compound  space group  system  functional  net magnetic moment μ [Bohr magnetons per atom]
Eu2Ni2Tl  P4/mbm  -  PBE+U  2.81
Fe2PtNi2  R-3m  on the lattice of Fe2CoNi2  GGA-PBEsol  1.29